| Compound | Space group | System | Theory | Remark | Result |
|---|---|---|---|---|---|
| tetragonal BaPt2Ga2 | P4/nmm, tetragonal | neutral missing Pt atom (5-fold site), 30-atom simulation cell, with respect to the elemental phases | PET-MAD-S 1.6 (machine-learned potential) | - | formation energy 1.88 eV |
| monoclinic SrV2O6 | C2/m, monoclinic | - | HISS+SOC | - | calculated smallest direct gap 4.831 eV; hole mass (harmonic mean over directions) 1.637 m_e |
| monoclinic ZnInGaSe2Te2 | C2, monoclinic | - | DFT-r2SCAN | - | hole mass (harmonic mean over directions) 0.279 m_e |
| tetragonal CoPd4Al5(110) surface | P4/mmm, tetragonal | 8.5 Å thin film | BLYP | doubtful | work function 4.15 eV |
| monoclinic Ga2Al6As5Sb3 | Cm, monoclinic | neutral missing Sb atom (site 2 of 3), supercell size: 48 atoms | DFT-r2SCAN | doubtful | net spin moment of the cell 0.307 μB; largest spin moment on one atom 0.033 μB |
| rhombohedral Ga4BP4Sb(11-20) surface | R3m, rhombohedral | 5.7 Å thin film | DFT-r2SCAN | - | density of states within about 0.2 eV of the Fermi level 0.117 states/eV per atom |
| triclinic Ga3AlIn2Sb3As3 | P1, triclinic | - | DFT-PBEsol | - | volume 27.5 Å³ per atom |
| rhombohedral AlSnS2 | R-3m, rhombohedral | neutral missing S atom, supercell size: 28 atoms | DFT (LDA) | - | density of states within about 0.4 eV of the Fermi level 0.132 states/eV per atom |
| cubic CoNiZnGe(110) surface | F-43m, cubic | 6.0 Å thin film | BEEF-vdW | doubtful | magnetic moment 0.00 μB per atom |
| rhombohedral Na3Sn2F6Cl | R-3c, rhombohedral | - | TM | doubtful: it includes the strain energy of another functional's geometry | formation energy -2.46 eV per atom |
| cubic K2GeF6 | - | - | WC | - | calculated band gap 6.36 eV |
| orthorhombic Sr5Sn3 | Fmmm, orthorhombic | substitutional Sb impurity at the Sn site (8-fold site), 1-in-12 replacement | r2SCAN+D3(BJ) | doubtful: the moment doesn't fit the electron count, so bands are partly filled on this k-mesh | calculated gap between filled and empty levels 0.000 eV |